DFT results

r²SCAN predicts that the (001) Tm2O2Te surface in No. 139 (remark: 4f levels left out) has an ionization potential of 6.08 eV.
r²SCAN predicts that the (001) BaZr4N6 surface in No. 10 has an ionization potential of 1.49 eV.
r2SCAN+rVV10 gives the (100) Ba2PdHfO6 surface in No. 225 an ionization potential of 3.98 eV.
r²SCAN predicts that the (101) Nd6O7Se2 surface in No. 10 (remark: 4f levels left out) has an ionization potential of 4.56 eV.
r²SCAN predicts that the (0001) ilmenite MgSnO3 surface has an ionization potential of 6.22 eV.
r²SCAN gives the (10-14) NaTlO2 surface in No. 166 an ionization potential of 5.23 eV.
r²SCAN gives the (101) SnWO4 surface in No. 62 an ionization potential of 6.46 eV.
r²SCAN predicts that the (130) surface of ThAl4C4 in I4/m has an ionization potential of 4.23 eV.
r²SCAN gives the (01-11) ZnBe2N2 surface in No. 164 an ionization potential of 3.99 eV.
r²SCAN gives the (001) Ba3Y2O5F2 surface in No. 139 an ionization potential of 4.17 eV.
r²SCAN predicts that the (121) LuAlO3 perovskite surface has an ionization potential of 6.62 eV.
r2SCAN+rVV10 gives the (10-1) surface of ZnTiN2 in P21 an ionization potential of 4.86 eV.
r²SCAN gives the (0001) surface of CdSb2O6 in P-31m an ionization potential of 7.30 eV.
r2SCAN+rVV10 predicts that the (110) TaOBr3 surface in No. 136 has an ionization potential of 7.21 eV.
r²SCAN gives the (10-14) RbInO2 surface in No. 166 an ionization potential of 4.09 eV.
r2SCAN+rVV10 predicts that the (110) YSc2Ge6SbTe12 surface in No. 12 has an ionization potential of 4.92 eV.